La2Ni3Si (lanthanum nickel silicide) [Fmmm, #69] by r²SCAN -> plasma frequency 2.14 eV, rms Fermi velocity 2.48 ×10⁵ m/s, resistivity times mean free path 28.8 ×10⁻¹⁶ Ω m², lowest plasma frequency 2.10 eV, highest plasma frequency 2.21 eV, resistivity times mean free path along best axis 26.1 ×10⁻¹⁶ Ω m²
olivine-type SnMg2Se4 by r2SCAN+rVV10 shifted to the HSE06 gap -> refractive index at long wavelengths 2.52, electronic permittivity 6.34, refractive index at 589 nm 2.75, birefringence at long wavelengths 0.186, birefringence at 589 nm 0.229, onset of direct absorption at 1 per μm 2.42 eV